Calculated properties

rhombohedral ordered Zr0.5Ti0.5N [#166] | r²SCAN+rVV10 | electronic DOS in a window of about ±0.4 eV centered on the Fermi energy 0.374 states/eV per atom
hexagonal ZnCdPF [#187], Ge on the P site (Ge_P), 1 in 8 | LDA | electronic DOS in a window of about ±0.4 eV centered on the Fermi energy 0.136 states/eV per atom
CuAuIn2 [Cmmm] | PBE | electronic DOS in a window of about ±0.4 eV centered on the Fermi energy 0.382 states/eV per atom
triclinic Si6C4SnGe [#1] | PBEsol | electronic DOS in a window of about ±0.4 eV centered on the Fermi energy 0.202 states/eV per atom
rhombohedral ordered Si0.5Sn0.5 [#160], P on the Si site (P_Si) (next to 4 Sn), 6.25% P | PBE | electronic DOS in a window of about ±0.4 eV centered on the Fermi energy 0.191 states/eV per atom
trigonal TiW3Si2C6 [#157] | LDA | electronic DOS in a window of about ±0.4 eV centered on the Fermi energy 0.441 states/eV per atom
rhombohedral Ni-Fe compound NiFe [#166] | PBE | electronic DOS in a window of about ±0.4 eV centered on the Fermi energy 0.983 states/eV per atom | degree of spin polarisation around EF -50.22 % | largest on-site spin moment 2.540 Bohr magnetons; vs lab value: Fe0.5Ni0.5 (alloy, Fm-3m): ordered moment = 2.6 μB (for Fe, neutron diffraction and magnetometry)
gray antimony (Sb), neutral interstitial O (O_i), 32-atom cell | PBEsol | electronic DOS in a window of about ±0.4 eV centered on the Fermi energy 0.252 states/eV per atom